Computed values

interstitial O in amorphous InGaZnO4 of low density (5.24 g/cm³), charge 0, as a peroxide ion, with O bonded to In at 2.14 Å, In at 2.15 Å, and O bonded to Zn at 2.04 Å, In at 2.28 Å | DFT-r2SCAN (remark: a learned potential made the glass) | O-O bond length 1.533 Å | highest harmonic wavenumber of the defect's atoms, with the host held 818 cm-1 | mean Bader charge of that O -0.73 e